Within rev-vdW-DF2, the reaction Ru(C2H5)Cp(CO)2* → Ru(CH3CH)Cp(CO)2* + H* on Ru(0001) precovered with 5.0 O per nm² (1.59 nm² cell) is found to have a r(C···H) of the scissile bond in the transition structure of 1.48 angstrom, a rigid-slab imaginary frequency at the first-order saddle point, given as a positive number of 732 1/cm, a net adsorbate charge at the transition state from Bader analysis of -0.69 e and a ZPE correction to E$_a$,fwd of -0.16 eV.

the reaction CH3C(C)OH* → CH2C(C)OH* + H* on Rh(211) was studied in rev-vdW-DF2, where its r(C···H) of the scissile bond in the transition structure equals 1.45 angstrom, its rigid-slab imaginary frequency at the first-order saddle point, given as a positive number equals 795 1/cm, its net adsorbate charge at the transition state from Bader analysis equals -0.32 e and its ZPE correction to E$_a$,fwd equals -0.12 eV.

the step in which surface-bound cyclopentadienyl reacts with one O adatom to leave the CCHCHCHCH ring and OH bound to Ir(211) was studied in rev-vdW-DF2, where its r(C···H) of the scissile bond in the transition structure equals 1.46 angstrom, its d(H–O) at the transition state for the incipient bond equals 1.30 angstrom, its rigid-slab imaginary frequency at the first-order saddle point, given as a positive number equals 1759 1/cm, its net adsorbate charge at the transition state from Bader analysis equals -0.82 e and its ZPE correction to E$_a$,fwd equals -0.20 eV.

the reaction Mo((CH3)3CN)2(N(CH3)2)2* + O* → Mo(CH3C(CH2)(CH3)N)((CH3)3CN)(N(CH3)2)2* + OH* on Mo(321) was studied in rev-vdW-DF2, where its r(C···H) of the scissile bond in the transition structure equals 1.64 angstrom, its d(H–O) at the transition state for the incipient bond equals 1.08 angstrom, its rigid-slab imaginary frequency at the first-order saddle point, given as a positive number equals 590 1/cm, its net adsorbate charge at the transition state from Bader analysis equals -3.01 e and its ZPE correction to E$_a$,fwd equals -0.11 eV.